Simulation summary

According to transition-state theory on PBEsol with r2SCAN+rVV10's prefactor, one W atom adsorbed on the Cu(110) slab with an applied equibiaxial tensile strain of 1.5% (remark: not checked against measurements; the adatom is metastable, as it's lower once it enters or rearranges the surface; functionals disagree on its spin; the prefactor is assumed, and may be tenfold off; only a scale, as the barrier is under 3 kT) has an exchange frequency per pathway with a surface atom at 250 °C of 2e+11 s⁻¹ and an exchange frequency per pathway with a surface atom at 400 °C of 3.6e+11 s⁻¹. According to PBE0-D3(BJ)/SMD//B3LYP-D4 with no outer waters, the aqueous conversion of [TiCl2(OH)3(H2O)]²⁻ (distorted octahedral, doublet) to [TiCl2(OH)3]²⁻ (trigonal bipyramidal, doublet) (water gained or lost referenced to the liquid) (remark: not checked against measurements) has a standard Gibbs free energy change at 25 °C of -15.0 kJ/mol. At the rev-vdW-DF2 level, the reaction Sc(N(CH3)2)3(g) + SiH3N(CH3)2(g) → ScSi(s) + 4 CH3NCH2(g) + 7/2 H2(g) (remark: this method missed its lab check, putting depositions too far uphill) shows a ΔE_rxn (electronic) of 4.09 eV, a reaction free energy at 200 °C with each gas at 1 bar of -0.06 eV, a reaction free energy at 300 °C with each gas at 1 bar of -0.78 eV and a reaction free energy at 400 °C with each gas at 1 bar of -1.50 eV. At the optB88-vdW//rev-vdW-DF2 level, CH₂NH/D0_23-ZrAl₃(110) (Al-terminated) (remark: the same calculation in rev-vdW-DF2 missed its lab check) shows an adsorption energy E_ads (negative = bound) of -1.84 eV and a ΔE_form with CH₄, NH₃ and H₂ gases as the energy reference of 0.51 eV. According to HSE06 on r2SCAN geometries, an O atom (bonded to 1 In and 3 Ga; to 2 In and 2 Ga without the defect; 3.79 Å from the defect) at an O vacancy (charge +2; the missing O was bonded to 2 In and 1 Ga; nearest metals In at 1.6 Å, Ga at 2.6 Å, In at 2.6 Å, Ga at 3.1 Å and Ga at 3.6 Å) in amorphous In-Ga oxide (In:Ga = 1:2) (remark: such values missed their lab check; a learned potential made the glass; includes a lasting rearrangement of the glass) has an electric quadrupole coupling constant C_Q of the O-17 nucleus of -3.47 MHz. According to transition-state theory on RPBE//r2SCAN+rVV10, the reaction S-H* + TiCl4 → S-TiCl3* + HCl (first ligand exchange) on zinc-blende ZnS(110), with one H₂S for each top Zn, a third of them split into SH and H (1.22 nm² surface cell) (remark: r2SCAN+rVV10 missed its lab check on barriers; the reference surface relaxed to a lower form) has a log rate (base 10, s⁻¹ per free site) with the gas at 1 Torr as the initial state, at 100 °C of -15.3, a log rate (base 10, s⁻¹ per free site) with the gas at 1 Torr as the initial state, at 200 °C of -12.0, a log rate (base 10, s⁻¹ per free site) with the gas at 1 Torr as the initial state, at 300 °C of -9.7 and a log rate (base 10, s⁻¹ per free site) with the gas at 1 Torr as the initial state, at 400 °C of -8.1. At the r2SCAN with HSE06 band edges level, Ni on Al's site in Ga7AlAs8 (F-43m) (an ordered alloy, in the growth that favours it most, with chemical potentials relative to the elements of -0.36 eV for Ni and -1.02 eV for Al) (remark: the defect may not keep this charge in a larger cell; not checked against measurements) shows a defect formation energy at the valence band maximum (q = +1) of 1.44 eV and a defect formation energy at the valence band maximum (q = -3) of 5.11 eV. According to HSE06-D3(BJ)//r2SCAN+rVV10, the reaction TiCl4 → TiCl3* + Cl* (dissociative adsorption) on bare GaN(10-10) (0.99 nm² supercell) (remark: other bonds change too; the saddle covers only a later part of the step) has a calculated E_gap (thin slab, incl. surface states, TS) of 2.14 eV. According to HISS, a zirconium–aluminum defect pair (Zr_{Si}–Al_{Si}) in low quartz (SiO₂) (net magnetization 2 μB (q = +1), 1 μB (q = 0), metastable geometry for q = 0) (remark: it has rearranged away from the named sites; the same atoms are lower as another defect; this method missed its lab check) has a (+/0) level relative to the valence band maximum of 0.96 eV and a (+/0) level's depth below the conduction band minimum of 8.01 eV. According to transition-state theory on PBEsol with r2SCAN+rVV10's prefactor, an Pt adatom at a close-packed step edge on Pt(100) (remark: the same calculation in r2SCAN+rVV10 missed its lab check on barriers; the prefactor is assumed, and may be tenfold off) has a step-down rate per path via exchange with a step-edge atom at 25 °C of 8.9e-06 s⁻¹, a step-down rate per path via exchange with a step-edge atom at 100 °C of 0.028 s⁻¹, a step-down rate per path via exchange with a step-edge atom at 250 °C of 260 s⁻¹ and a step-down rate per path via exchange with a step-edge atom at 400 °C of 42000 s⁻¹. At the rev-vdW-DF2 level, Rh(CH₂CHCH₂)(CO)₂* on Rh(100) shows a shortest bond from adsorbate Rh to surface Rh of 2.59 Å, a shortest C–Rh bond length between adsorbate and surface of 1.99 Å, a shortest H–Rh bond length between adsorbate and surface of 1.96 Å, a maximum Rh–C bond distance in the adsorbate of 2.19 Å, a longest C–C bond in the adsorbed species of 1.48 Å and a carbon–hydrogen bond length in the adsorbate of 1.14 Å. According to PBEsol (partly with r2SCAN force constants) + T-matrix and Boltzmann transport, a tungsten substitutional on silicon in 4H-SiC (quasicubic Si position in the 4H lattice, charge q = +1, 1 unpaired e⁻, free-carrier scattering omitted, defects at 1E20/cm3, directional avg.) (remark: the same calculation in r2SCAN missed its lab check on dopants that give free carriers; the defect's scattering is probably a little low; leaves out scattering by the defect's spin or reorientation; rough, as its electronic state depends on the k-points; the force constants are rough; sensitive to a small gap between the defect's levels) has a κL (300 K, boundary MFP 20 nm) of 23.1 W/(m·K), a κL (300 K, boundary MFP 100 nm) of 44.1 W/(m·K) and a κL (300 K, boundary MFP 1000 nm) of 60.5 W/(m·K).